DFT results

ZrNiGa (P-62m), (10-11) surface, no spin; r²SCAN; surface energy 2.00 J/m2
ThSi (Pnma), (101) surface; GGA-PBE; surface energy 1.33 J/m2
YbGa$_{5}$ (I4/mmm), (116) facet; r2SCAN+rVV10; surface energy 0.92 J/m2
KAc4AsTe4 (R-3m), (0001) surface; r²SCAN; surface energy 0.37 J/m2
RbAc$_{2}$Ag$_{5}$Sn (P$\bar{6}$m2), (0001) facet; r²SCAN; surface energy 0.32 J/m2
AgScSe$_{2}$ (P$\bar{3}$m1), (10$\bar{1}$3) facet; r2SCAN+rVV10 (remark: perhaps lowered by a distortion); surface energy 0.67 J/m2
Hf$_{2}$SnN MAX phase, (10$\bar{1}$3) facet; r²SCAN; surface energy 1.38 J/m2
K$_{2}$SiP$_{2}$ (Ibam), (100) facet; r2SCAN+rVV10; surface energy 0.30 J/m2
hcp Pb (P63/mmc), (20-23) surface; r²SCAN; surface energy 0.34 J/m2; vs lab value: Pb (Fm-3m): mean surface energy 0.56 J/m² (generally measured just below the melting point)
SrCu$_{2}$Si$_{2}$ (I4/mmm), (112) facet; r²SCAN; surface energy 1.04 J/m2
Pt$_{3}$In$_{3}$Ga$_{4}$ (Im$\bar{3}$m), (110) facet; r2SCAN+rVV10; surface energy 1.18 J/m2
niobium diarsenide (C2/m), (10$\bar{1}$) facet; r²SCAN; surface energy 1.06 J/m2
Ca2Si (P63/mmc), (0001) surface; r²SCAN; surface energy 0.73 J/m2
Li$_{3}$B$_{8}$N$_{9}$ (Cm), (201) facet; r2SCAN+rVV10; surface energy 0.64 J/m2
La$_{2}$Ru$_{2}$Al (Immm), (112) facet; r²SCAN; surface energy 0.94 J/m2
Pd$_{6}$P (I4/mmm), (103) facet; r²SCAN; surface energy 1.57 J/m2
LaRu2B2 (Fddd), (111) surface; GGA-PBE; surface energy 1.49 J/m2
HfAsTe (Immm), (011) surface; r2SCAN+rVV10; surface energy 0.56 J/m2
cadmium diiodide (R$\bar{3}$m), (10$\bar{1}$4) facet; r2SCAN+rVV10; surface energy 0.24 J/m2
ZnSbO$_{2}$Br (Cmcm), (010) facet; r2SCAN+D4; surface energy 0.07 J/m2
CaLaRh$_{2}$Ge$_{2}$ (P4/nmm), (001) facet; r²SCAN; surface energy 0.51 J/m2
NaHf4IrBi2(110) surface (I4/mcm, #140), alternate slab termination; r²SCAN; surface energy 0.63 J/m2
ThSi2-type BaGe2 (I41/amd), (112) surface; GGA-PBE; surface energy 0.42 J/m2
ZrIr5AuAl3 (P4/mmm), (115) surface; r²SCAN; surface energy 2.19 J/m2